Calculated properties

With DFT-PBE, we obtain for Hf2TiC3 [P-3m1, #164] (biaxially strained by +1.5% in the (0001) plane) a strain normal to the (0001) plane of -0.818 %.

With DFT (LDA), we obtain for TiSi7C8 [P3m1] (-1.5% biaxial strain in the (0001) plane) a strain normal to the (0001) plane of 0.453 %.

With DFT-PBEsol, we obtain for ordered Cd0.25Zn0.75O [P3m1, #156] (biaxially strained by +0.75% in the (0001) plane) a strain normal to the (0001) plane of -0.770 %.

Calculations on GeSb2Se2Te2 [R-3m, #166] (biaxially strained by +3% in the (0001) plane) with DFT-r2SCAN yield a strain normal to the (0001) plane of -3.202 %.

Calculations on MoReS2Se2 [P-6m2] (-0.8% biaxial strain in the (0001) plane) with PBE+D3(BJ) yield a strain normal to the (0001) plane of 0.577 %.

Calculations on BaAlGe [P-6m2, #187] (biaxially strained by +2.25% in the (0001) plane) with DFT-PBE yield a strain normal to the (0001) plane of -1.292 %.

Calculations on Ce2ZrO6 [P-3m1, #164] (biaxially strained by +1.6% in the (0001) plane) with DFT-PBE yield a strain normal to the (0001) plane of -1.756 %.

Calculations on K4ZnP2 [R-3m, #166] (biaxially strained by -0.5% in the (0001) plane) with DFT-PBEsol yield a strain normal to the (0001) plane of 0.177 %.

Calculations on HfSnS2Se2 [P3m1, #156] (biaxially strained by +1.5% in the (0001) plane) with PBE+D3(BJ) yield a strain normal to the (0001) plane of -0.902 %.

Calculations on Sn3SSe5 [R3] (+0.75% biaxial strain in the (0001) plane) with PBE+D3(BJ) yield a strain normal to the (0001) plane of -0.862 %.

Calculations on ordered Cd0.5Zn0.5S0.5Se0.5 [P3m1, #156] (biaxially strained by -2.4% in the (0001) plane) with DFT-PBE yield a strain normal to the (0001) plane of 1.679 %.

Calculations on PtCuSn2 [P-3m1, #164] (biaxially strained by -1.6% in the (0001) plane) with DFT-PBEsol yield a strain normal to the (0001) plane of 1.607 %.

With rev-vdW-DF2, we obtain for MoZrSe4 [P-6m2, #187] (biaxially strained by -2% in the (0001) plane) a strain normal to the (0001) plane of 0.859 %.

With DFT-PBEsol, we obtain for Zn4S3O [P3m1, #156] (biaxially strained by -2% in the (0001) plane) a strain normal to the (0001) plane of 1.478 %.

With DFT-r2SCAN, we obtain for LaPd5 [P6/mmm, #191] (biaxially strained by -3% in the (0001) plane) a strain normal to the (0001) plane of 2.437 %.

Calculations on CoNiCu2 [P3m1] (-1% biaxial strain in the (0001) plane) with DFT-PBE yield a strain normal to the (0001) plane of 0.635 %.

With DFT-PBE, we obtain for TaNb6N7 [P-6m2, #187] (biaxially strained by -1.2% in the (0001) plane) a strain normal to the (0001) plane of 0.459 %.

Calculations on wurtzite CdTe [P63mc] (-1% biaxial strain in the (0001) plane) with DFT-PBEsol yield a strain normal to the (0001) plane of 0.800 %.

With DFT-PBEsol, we obtain for ScLuO3 [P3m1, #156] (biaxially strained by +1.6% in the (0001) plane) a strain normal to the (0001) plane of -1.834 %.

With DFT-PBE, we obtain for ordered In0.5Ga0.5As0.5Sb0.5 [P3m1, #156] (biaxially strained by -1% in the (0001) plane) a strain normal to the (0001) plane of 0.465 %.

With DFT-PBE, we obtain for Li2NbBiO6 [R-3, #148] (biaxially strained by +0.75% in the (0001) plane) a strain normal to the (0001) plane of -0.665 %.

With DFT-PBEsol, we obtain for RuCoNi [P3m1, #156] (biaxially strained by +3% in the (0001) plane) a strain normal to the (0001) plane of -1.673 %.

With DFT-PBEsol, we obtain for ordered Ti2In0.5Al0.5C [P-6m2, #187] (biaxially strained by +3% in the (0001) plane) a strain normal to the (0001) plane of -1.321 %.

Calculations on ordered CdTe0.25S0.25Se0.5 [P3m1, #156] (biaxially strained by -3% in the (0001) plane) with DFT-PBEsol yield a strain normal to the (0001) plane of 2.747 %.